Simulation summary

Ti5Cu (Cmmm) by SOGGA => formation energy per atom 0.0 eV/atom
In₂Al₂N₃P (Cm), +0.5% uniaxial strain parallel to [001] by HSE03 => volume 15 Å³/atom
CuGe₂Bi₃ (Imm2) by HSE => volume 31 Å³/atom
BaCuGa (P-6m2), on the lattice of BaPdGa by vdW-DF3-opt1 => density of states within about 0.2 eV of the Fermi energy 0.853 states/eV per atom, Fermi-surface average of vF 3.897 10⁵ m/s
Mg2STe (P3m1) by AFQMC => cohesive energy Ec 3.463 eV/atom
Sc₄LiMg (P1̄) by HSE => theoretical band gap 0.0 eV
Li₂CdSiSe₄ (I4̄), -0.8% uniaxial strain parallel to [100] by HSE => lowest zone-centre optic mode frequency (negative when imaginary) 60.66 cm-1
Ta2PdRu5Si4 (I4/mmm) by HISS (remark: doubtful) => energy relative to the composition-weighted average of TaRu₃Si₂ and TaPd₃Si₂ in their P4/mmm forms -3.421 meV per atom
WSi₃C₄ (Amm2), (001) plane strained biaxially by -4.5%, remaining dimensions unchanged by GGA-PBEsol => lowest zone-centre optic mode frequency (negative when imaginary) 119.3 cm-1
PdInSn (P6₃mc) by PET-OMat-S (machine-learned potential) => volume 23 Å³/atom
Cd₄Hg₂S₄TeSe (P1) by PBEsol0 => theoretical band gap 1.7 eV
RuIrPbO₆ (P312), under an applied pressure of 8 GPa by PET-OMat-S (machine-learned potential) => volume 13 Å³/atom
Co₂NbSi₂ (I4/mmm), +1.6% biaxial strain parallel to (100) by HSE (remark: without LO-TO splitting) => highest-frequency Γ mode without LO–TO splitting 536 cm-1
Y6AlGaC2 (Fm-3m) by HSE => polycrystalline Poisson's ratio ν (Hill average) 0.164, polycrystalline P-wave velocity 6.222 km/s, polycrystalline transverse sound velocity 3.943 km/s, θD from the mean sound velocity 453.6 K
BaTi₂N₃ (Immm) by GGA-PBEsol => lowest zone-centre optic mode frequency (negative when imaginary) 135.3 cm-1, λ 0.469, mean free path le of conduction electrons at 300 K 5.094 nm
TiCuAl (P4/nmm) by r²SCAN => theoretical band gap 0.0 eV
ordered Rb₀.₅K₀.₅LiSe (P4mm), -1.5% biaxial strain parallel to (110) by GGA-PBEsol => strain energy 2.220 meV per atom, average in-plane stress (tensile positive) -0.911 GPa
CdAg₅ (F4̄3m) by HSE => density of states within about 0.2 eV of the Fermi energy 0.316 states/eV per atom
Sr₃NbSn₂O₉ (P3̄m1), lattice parameters set to Ba₃NbSn₂O₉ values by HSE => lowest zone-centre optic mode frequency (negative when imaginary) -133.9 cm-1
CdLa₃O (Pm3̄m) by GGA-PBEsol (remark: doubtful) => density of states within about 0.2 eV of the Fermi energy 0.661 states/eV per atom
KTlTeSe₄ (Cm), +0.8% biaxial strain parallel to (001) by HSE => theoretical band gap 1.4 eV
GaAlSSe₂ (Cc), -1.5% biaxial strain parallel to (001) by PET-MAD-S 1.6 (machine-learned potential) => strain energy 3.142 meV per atom, average in-plane stress (tensile positive) -1.426 GPa
V2Pt3Zn (P4/mmm), +1.5% uniaxial strain along [001], other dimensions held by r²SCAN => density of states within about 0.2 eV of the Fermi energy 0.575 states/eV per atom, strain energy 3.369 meV per atom, axial stress under uniaxial loading (tensile positive) 5.017 GPa
GeBiF5 (C2/c) by GGA-PBEsol (remark: without LO-TO splitting) => highest-frequency Γ mode without LO–TO splitting 493 cm-1